Relaxed structures from a DFT study of interstitial O near the interface of Al2O3 on Ge(001)

They can include metastable forms and reference structures, such as a clean host or a free molecule. Learned potentials proposed many of the starting structures, and made any amorphous part.

A periodic cell (Al52Ge96H4O91, charge +1, net moment 1 μB), relaxed in HSE06:
243
Lattice="11.3521 0 0 0 11.3521 0 0.9681 0.4424 29.8057" pbc="T T T"
O 8.48 8.761 0.028
Ge 2.084 1.964 0.536
Ge 4.417 4.255 0.458
Ge 4.97 10.602 0.47
Ge 7.155 7.691 0.647
Ge 7.46 1.43 0.68
Ge 10.657 4.785 0.815
Ge 1.049 6.527 0.815
Ge 9.836 9.685 0.837
O 7.773 6.177 1.176
Ge 3.325 0.319 1.921
Ge 5.992 2.95 1.928
Ge 3.092 5.757 1.923
Ge 0.379 2.993 1.989
Ge 0.202 8.454 2.069
Ge 5.762 8.923 2.11
Ge 8.789 0.073 2.168
Ge 8.986 5.589 2.34
Ge 1.749 10.081 3.223
Ge 10.315 1.516 3.414
Ge 4.486 7.218 3.353
Ge 4.652 1.595 3.503
Ge 1.813 4.328 3.488
Ge 7.366 4.26 3.522
Ge 7.381 10.043 3.582
Ge 10.206 7.225 3.669
Ge 0.384 0.096 4.799
Ge 5.965 5.819 4.808
Ge 3.09 8.651 4.775
Ge 5.993 0.141 4.941
Ge 3.193 2.946 4.925
Ge 8.833 2.862 4.89
Ge 0.348 5.74 4.901
Ge 8.782 8.643 5.004
Ge 4.527 10.037 6.245
Ge 1.751 1.511 6.288
Ge 10.244 4.338 6.275
Ge 4.585 4.413 6.287
Ge 1.724 7.225 6.272
Ge 7.355 7.187 6.323
Ge 10.271 10.088 6.283
Ge 7.431 1.505 6.361
Ge 0.308 2.938 7.691
Ge 6.001 2.981 7.703
Ge 3.154 5.818 7.693
Ge 8.826 5.768 7.685
Ge 0.293 8.629 7.691
Ge 5.941 8.641 7.693
Ge 3.157 11.446 7.699
Ge 8.859 11.457 7.751
Ge 4.58 1.532 9.106
Ge 10.256 1.552 9.138
Ge 1.728 4.38 9.1
Ge 7.429 4.37 9.117
Ge 4.549 7.23 9.116
Ge 10.223 7.204 9.117
Ge 1.72 10.043 9.087
Ge 7.391 10.035 9.119
Ge 3.124 2.929 10.516
Ge 8.821 2.954 10.548
Ge 6.008 5.817 10.481
Ge 11.666 5.8 10.537
Ge 3.108 8.634 10.511
Ge 8.793 8.617 10.547
Ge 0.342 11.482 10.505
Ge 6.013 11.495 10.548
Ge 4.584 4.386 11.832
Ge 10.272 4.34 11.942
Ge 4.517 10.066 11.88
Ge 10.247 10.096 11.872
Ge 1.721 1.508 11.988
Ge 7.439 1.549 12.009
Ge 7.36 7.199 11.973
Ge 1.708 7.256 11.971
Ge 5.948 3.022 13.325
Ge 3.185 5.768 13.259
Ge 8.863 5.78 13.329
Ge 5.875 8.658 13.316
Ge 11.591 2.868 13.431
Ge 11.622 8.751 13.352
Ge 3.151 11.432 13.402
Ge 8.947 11.495 13.398
Ge 1.811 4.31 14.643
Ge 7.371 10.076 14.602
Ge 4.65 1.485 14.746
Ge 10.202 7.305 14.706
Ge 7.479 4.33 14.754
Ge 4.476 7.201 14.752
Ge 1.644 10.141 14.891
Ge 10.175 1.601 15.063
Ge 11.777 5.879 15.842
Ge 6.436 0.447 15.989
Ge 6.277 6.06 16.007
Ge 8.562 8.573 16.045
Ge 3.102 2.793 16.113
Ge 2.766 8.35 16.176
Ge 7.806 2.492 16.421
Ge 0.591 0.454 16.584
O 7.463 7.247 16.668
O 1.505 7.059 16.824
H 11.053 5.194 17.013
O 1.753 1.915 17.085
O 6.329 3.148 17.364
O 9.081 9.515 17.383
H 5.944 11.504 17.394
O 3.574 9.142 17.458
O 3.56 3.559 17.644
O 5.776 5.855 17.72
O 8.664 2.338 18.034
O 11.688 11.007 18.073
O 6.453 9.158 18.19
Al 5.207 4.245 18.407
Al 1.812 3.172 18.576
Al 0.97 6.767 18.595
Al 6.574 7.366 18.564
Al 4.763 9.188 18.69
O 1.664 5.099 18.798
Al 7.012 2.41 18.993
O 11.378 3.076 18.961
Al 8.336 9.379 18.992
O 5.766 1.251 19.178
O 1.24 8.345 19.158
O 10.727 6.218 19.313
O 8.121 7.588 19.383
Al 11.673 9.791 19.384
Al 9.837 2.238 19.532
O 5.03 7.689 19.57
O 6.548 3.948 19.712
O 4.329 4.802 19.824
O 10.042 9.172 19.828
O 4.431 10.407 19.917
Al 11.169 4.592 20.021
O 7.688 10.667 20.038
O 2.463 3.026 20.216
Al 6.003 11.291 20.212
O 8.084 1.904 20.334
Al 2.676 4.94 20.334
Al 9.767 7.444 20.324
O 10.239 0.715 20.535
O 9.733 3.754 20.658
O 1.333 10.714 20.677
Al 5.59 4.442 21.135
O 2.919 6.593 21.072
Al 3.071 10.494 21.078
Al 8.521 0.325 21.343
O 1.03 4.978 21.265
Al 4.494 7.514 21.265
Al 11.595 0.462 21.637
Al 8.381 3.136 21.599
O 5.626 6.144 21.678
O 11.136 7.38 21.699
O 8.749 6.988 21.802
Al 2.693 2.404 21.865
Al 1.363 6.621 21.919
O 3.422 0.67 21.997
O 4.529 3.314 22.044
O 3.481 9.009 21.988
O 6.237 11.539 21.976
O 6.215 8.528 22.086
O 0.939 1.915 22.305
O 7.223 4.228 22.308
Al 7.045 6.996 22.261
O 8.794 1.691 22.553
O 8.473 10.354 22.658
Al 4.878 0.616 23.047
Al 10.01 7.113 23.042
Al 6.732 9.88 23.092
O 11.253 10.906 23.131
O 2.542 3.27 23.479
O 1.674 6.71 23.576
Al 3.819 9.087 23.745
Al 4.261 3.472 23.793
O 5.081 10.392 23.844
O 7.361 6.45 23.923
Al 9.742 10.269 23.946
Al 0.865 2.715 24.037
Al 7.073 4.603 24.075
O 9.992 8.478 24.142
O 10.351 5.8 24.219
O 4.79 1.845 24.293
Al 8.841 1.863 24.266
O 4.382 7.601 24.34
O 10.267 2.923 24.403
O 7.343 2.787 24.535
O 5.262 4.787 24.495
Al 1.024 10.931 24.54
O 2.564 10.039 24.631
Al 12.094 5.933 24.716
O 7.092 9.13 24.806
O 1.289 1.253 25.029
O 9.008 11.593 24.953
O 0.848 4.252 25.176
Al 7.582 7.476 25.343
Al 9.896 4.417 25.381
Al 4.832 6.348 25.4
O 8.118 4.73 25.647
O 11.191 10.086 25.552
Al 10.689 8.271 25.898
Al 5.135 1.495 26.036
O 6.544 0.416 26.127
O 11.985 6.996 26.125
Al 6.378 10.015 26.227
Al 7.27 3.256 26.295
O 9.004 7.652 26.35
O 6.264 6.894 26.415
Al 3.22 10.167 26.358
O 3.685 0.604 26.451
Al 2.082 1.46 26.727
O 2.732 3.112 26.665
O 3.72 5.891 26.706
Al 8.372 11.706 26.675
O 5.631 2.997 26.795
O 8.489 2.167 26.864
O 4.854 9.629 26.947
Al 0.877 3.856 26.953
O 10.417 4.07 27.034
O 2.725 8.525 26.954
O 7.89 10.022 27.246
O 1.657 10.997 27.213
Al 2.092 6.85 27.264
Al 11.227 10.588 27.403
O 9.955 0.412 27.537
O 11.904 2.182 27.466
Al 3.422 4.366 27.617
O 10.658 8.928 27.604
Al 10.108 2.286 27.738
Al 8.925 8.709 27.838
O 1.739 5.102 27.874
Al 6.259 6.85 28.21
Al 3.783 8.633 28.446
O 6.209 5.217 28.834
O 7.774 7.68 28.753
O 2.543 1.388 29.03
O 2.406 7.385 28.971
H 5.568 10.421 28.955
Al 2.082 11.071 28.982
O 5.091 7.727 29.072
H 10.929 4.971 29.297
O 11.724 10.776 29.282
O 9.565 2.582 29.403
O 3.953 3.777 29.379
O 3.251 9.963 29.453
O 7.272 0.75 29.719

A periodic cell (Al52Ge96H4O90), relaxed in r2SCAN:
242
Lattice="11.3521 0 0 0 11.3521 0 0.9681 0.4424 29.8057" pbc="T T T"
Ge 5.682 8.596 0.006
Ge 4.412 4.263 0.489
Ge 7.512 1.452 0.586
Ge 2.309 2.005 0.62
Ge 10.614 4.868 0.68
Ge 1.094 6.54 0.801
Ge 9.757 9.695 0.774
Ge 5.971 2.873 1.879
Ge 0.261 3.022 1.969
Ge 3.055 5.693 2.022
Ge 0.124 8.423 2.024
Ge 3.894 10.854 2.05
Ge 8.754 0.053 2.137
Ge 8.919 5.718 2.16
Ge 5.562 8.882 2.424
Ge 1.767 9.916 3.221
Ge 4.691 1.407 3.423
Ge 10.26 1.507 3.394
Ge 7.348 4.303 3.372
Ge 1.733 4.243 3.511
Ge 4.433 7.071 3.54
Ge 10.222 7.115 3.643
Ge 7.402 9.999 3.592
Ge 0.387 11.399 4.738
Ge 3.181 2.793 4.838
Ge 8.806 2.892 4.844
Ge 5.968 5.694 4.868
Ge 3.025 8.545 4.89
Ge 6.052 0.105 4.993
Ge 0.362 5.697 4.96
Ge 8.806 8.558 4.975
Ge 4.53 9.991 6.249
Ge 1.741 1.432 6.275
Ge 4.566 4.258 6.275
Ge 10.222 4.301 6.284
Ge 7.361 7.131 6.324
Ge 10.287 10.021 6.257
Ge 7.456 1.512 6.383
Ge 1.696 7.147 6.389
Ge 0.304 2.878 7.68
Ge 5.984 2.906 7.748
Ge 3.168 5.706 7.709
Ge 8.818 5.726 7.713
Ge 0.272 8.589 7.743
Ge 5.946 8.592 7.694
Ge 3.152 11.386 7.709
Ge 8.89 11.421 7.732
Ge 4.561 1.469 9.144
Ge 1.717 4.31 9.121
Ge 7.416 4.325 9.137
Ge 4.56 7.163 9.113
Ge 1.716 10.002 9.118
Ge 7.402 10.001 9.111
Ge 10.271 1.497 9.152
Ge 10.204 7.16 9.159
Ge 3.101 2.866 10.549
Ge 6.011 5.778 10.503
Ge 3.12 8.578 10.508
Ge 0.35 11.441 10.539
Ge 8.827 2.907 10.55
Ge 11.667 5.75 10.558
Ge 8.785 8.586 10.569
Ge 6.026 11.447 10.563
Ge 4.571 4.344 11.836
Ge 4.526 10.019 11.888
Ge 10.237 10.064 11.903
Ge 1.703 1.469 12.047
Ge 7.45 1.514 12.028
Ge 10.266 4.293 11.968
Ge 1.712 7.221 11.983
Ge 7.359 7.166 11.998
Ge 5.949 3 13.321
Ge 3.191 5.738 13.267
Ge 8.85 5.736 13.342
Ge 5.881 8.63 13.332
Ge 11.641 8.724 13.363
Ge 3.166 11.382 13.414
Ge 8.965 11.474 13.431
Ge 11.568 2.826 13.482
Ge 7.365 10.063 14.623
Ge 4.668 1.456 14.746
Ge 1.814 4.285 14.652
Ge 10.209 7.27 14.698
Ge 7.458 4.299 14.784
Ge 4.479 7.175 14.769
Ge 1.649 10.127 14.928
Ge 10.132 1.597 15.161
Ge 11.781 5.854 15.85
Ge 6.474 0.475 16.002
Ge 6.276 6.043 15.995
Ge 8.581 8.555 16.036
Ge 3.124 2.773 16.108
Ge 2.788 8.343 16.16
Ge 7.946 2.464 16.377
Ge 0.581 0.43 16.57
O 7.483 7.222 16.686
O 1.5 7.051 16.838
H 11.06 5.163 17.02
O 1.782 1.9 17.096
O 6.381 3.142 17.378
O 9.128 9.484 17.384
H 5.966 11.504 17.394
O 3.598 9.121 17.465
O 3.587 3.552 17.646
O 5.78 5.852 17.722
O 8.716 2.337 18.061
O 11.717 11.002 18.093
O 6.496 9.156 18.189
Al 5.252 4.229 18.393
Al 6.615 7.349 18.542
Al 1.853 3.154 18.567
Al 1.002 6.771 18.598
Al 4.802 9.183 18.68
O 1.69 5.098 18.821
Al 7.058 2.432 18.981
O 11.423 3.069 18.979
Al 8.359 9.377 18.986
O 5.777 1.31 19.237
O 1.286 8.337 19.203
O 10.763 6.224 19.343
O 8.149 7.583 19.398
Al 11.707 9.787 19.389
Al 9.879 2.235 19.533
O 5.074 7.689 19.575
O 6.625 3.979 19.727
O 4.376 4.796 19.823
O 10.071 9.177 19.844
O 4.47 10.41 19.91
Al 11.218 4.592 20.034
O 7.716 10.674 20.036
O 2.503 3.024 20.219
Al 6.033 11.31 20.21
O 8.115 1.907 20.349
Al 2.721 4.939 20.337
Al 9.794 7.45 20.335
O 10.269 0.71 20.551
O 9.782 3.754 20.679
O 1.367 10.715 20.695
Al 5.639 4.455 21.126
O 2.968 6.591 21.087
Al 3.108 10.5 21.07
Al 8.554 0.335 21.343
O 1.071 4.983 21.295
Al 4.535 7.516 21.263
Al 8.417 3.144 21.604
Al 11.623 0.453 21.65
O 5.664 6.149 21.706
O 11.18 7.411 21.737
O 8.788 7.004 21.826
Al 2.733 2.401 21.859
Al 1.408 6.636 21.93
O 3.465 0.673 22.006
O 4.584 3.322 22.042
O 3.523 9.02 21.99
O 6.279 11.538 21.986
O 6.253 8.54 22.105
O 0.973 1.911 22.311
O 7.282 4.248 22.337
Al 7.084 7.008 22.287
O 8.827 1.695 22.573
O 8.512 10.361 22.67
Al 4.925 0.632 23.051
Al 10.043 7.144 23.069
Al 6.773 9.897 23.098
O 11.273 10.897 23.155
O 2.588 3.275 23.474
O 1.743 6.742 23.592
Al 3.857 9.11 23.741
Al 4.308 3.498 23.782
O 5.125 10.412 23.872
Al 0.903 2.732 24.023
O 7.415 6.482 23.963
Al 9.754 10.273 23.978
Al 7.135 4.624 24.096
O 10.399 5.825 24.238
O 9.971 8.478 24.222
O 4.858 1.876 24.287
Al 8.892 1.871 24.283
O 10.319 2.938 24.412
O 4.433 7.638 24.36
O 5.315 4.807 24.499
O 7.404 2.809 24.572
O 2.603 10.063 24.632
Al 1.046 10.933 24.555
Al 12.145 5.969 24.725
O 7.163 9.153 24.824
O 1.327 1.264 25.025
O 9.059 11.607 24.994
O 0.906 4.278 25.163
Al 9.96 4.437 25.39
Al 4.913 6.373 25.384
Al 7.705 7.517 25.387
O 11.254 10.083 25.611
O 8.184 4.763 25.679
Al 5.212 1.542 26.024
Al 10.716 8.289 26
O 6.607 0.448 26.146
O 12.038 7.018 26.147
Al 6.458 10.043 26.231
Al 7.351 3.282 26.328
Al 3.272 10.214 26.346
O 3.757 0.637 26.411
O 6.334 6.919 26.419
O 9.054 7.685 26.507
O 2.816 3.144 26.623
Al 2.15 1.492 26.687
O 3.822 5.951 26.723
Al 8.448 11.739 26.743
O 5.699 3.041 26.809
O 8.583 2.205 26.888
Al 0.957 3.887 26.938
O 10.499 4.095 27.039
O 2.754 8.573 26.954
O 4.918 9.637 26.964
O 1.753 11.05 27.248
Al 2.167 6.876 27.258
O 7.956 10.052 27.28
O 12.01 2.218 27.48
Al 11.325 10.604 27.47
O 10.057 0.446 27.562
Al 3.503 4.398 27.594
O 10.77 8.938 27.702
Al 10.211 2.314 27.76
O 1.812 5.143 27.836
Al 9.025 8.801 28.084
Al 6.377 6.838 28.18
H 5.012 0.659 28.416
Al 3.837 8.695 28.399
O 7.686 7.845 28.846
O 6.253 5.287 28.895
O 2.652 7.351 28.97
Al 2.171 11.144 29.038
O 2.651 1.448 29.14
H 10.993 4.973 29.133
O 5.28 7.932 29.114
O 7.395 0.97 29.314
O 3.997 3.885 29.307
O 11.83 10.813 29.326
O 9.717 2.647 29.435
O 3.411 10.042 29.408
Ge 5.864 11.392 29.503
O 9.312 9.473 29.785
